First-principles data

Compound  Case  Theory  Remark  Result
HfCpCl adsorbed on Si-terminated HfSi(210) (axes b < c < a)  -  rev-vdW-DF2  -  adsorbate net charge from Bader charge analysis 0.20 e; work-function difference between the surface with and without the adsorbate, one adsorbate per 1.07 nm² -0.59 eV; wavenumber of the stiffest harmonic adsorbate mode 3150 cm⁻¹
polar orthorhombic (Pca21) HfO2 with N on 3.12% of the anion sites and compensating vacancies on 1.56% of the O sites  (111) film at +2% biaxial strain, Hf32O61N2 cell  HSE06 on r2SCAN+rVV10 geometries  not checked against measurements  calculated band gap (counting any defect levels) 4.8 eV